First-principles data

At the ωB97M-V/SMD//B3LYP-D4 level, the aqueous cleavage of the Si-Si bond of Si(SiH3)(CH3)(OH)-SiH3 (a cluster model of silicon with carbon) by HF2⁻ (3 additional explicit H₂O, etchant at 1 mol L⁻¹, associative reaction path) (remark: this method missed its lab check) shows a gas-phase ΔE_el part of the activation Gibbs energy at 25 °C of -84.7 kJ/mol, an implicit-solvent correction to the activation free energy at 25 °C of 88.5 kJ/mol, a zero-point energy contribution to the Gibbs free energy of activation at 25 °C of 6.7 kJ/mol, a thermal correction to ΔH‡ at 25 °C (ZPE not included) of 0.1 kJ/mol and an entropy term (-TΔS) of the free energy barrier at 25 °C of 52.7 kJ/mol.
At the ωB97M-V/SMD//B3LYP-D4 level, aqueous-phase scission of the yttrium–oxygen bond in Y(OH)2(H2O)-OY(OH)2(H2O) (a molecular model for Y2O3) by HCl (route starting with metal binding of the new group, in 1 M pre-associated etchant with 3 extra explicit solvent waters) (remark: this method missed its lab check; the metal has fewer neighbors than in many solids, so may react far more easily than its film; the metal may hold too few waters; ωB97M-V's barriers on metals are below measured ones; forms with a further bridge, which can be much lower, were left out) shows a gas-phase ΔE_el part of the activation Gibbs energy at 25 °C of 31.4 kJ/mol, an implicit-solvent correction to the activation free energy at 25 °C of 21.5 kJ/mol, a zero-point energy contribution to the Gibbs free energy of activation at 25 °C of -0.8 kJ/mol, a thermal correction to ΔH‡ at 25 °C (ZPE not included) of -4.0 kJ/mol and an entropy term (-TΔS) of the free energy barrier at 25 °C of 7.4 kJ/mol.
According to ωB97M-V/SMD//B3LYP-D4, the Si-O hydrolysis step in the dissolution of borosilicate glass by liquid water (cluster model SiF3-OB(OH)2) (pure water, 3 explicit water molecules added, via the associative pathway) (remark: this method missed its lab check) has a gas-phase ΔE_el part of the activation Gibbs energy at 25 °C of -4.8 kJ/mol, an implicit-solvent correction to the activation free energy at 25 °C of -11.7 kJ/mol, a zero-point energy contribution to the Gibbs free energy of activation at 25 °C of 4.3 kJ/mol, a thermal correction to ΔH‡ at 25 °C (ZPE not included) of 2.4 kJ/mol and an entropy term (-TΔS) of the free energy barrier at 25 °C of 38.5 kJ/mol.
At the ωB97M-V/SMD//B3LYP-D4 level, Si-Si bond oxidation in an aqueous medium with HO2⁻ as the oxidant (silicon represented by a SiH(SiH3)2-SiH3 cluster) (explicit solvation by 3 extra waters, 1 molar etchant, oxidation in more than one elementary step) (remark: this method missed its lab check) shows a gas-phase ΔE_el part of the activation Gibbs energy at 25 °C of -95.6 kJ/mol, an implicit-solvent correction to the activation free energy at 25 °C of 82.9 kJ/mol, a zero-point energy contribution to the Gibbs free energy of activation at 25 °C of 4.1 kJ/mol, a thermal correction to ΔH‡ at 25 °C (ZPE not included) of 1.6 kJ/mol and an entropy term (-TΔS) of the free energy barrier at 25 °C of 47.5 kJ/mol.